Computed values

At the PET-OMat-S (machine-learned potential) level, Ni3Pb [Pm-3m] shows a cell volume per atom of 13.7 Å^3/atom.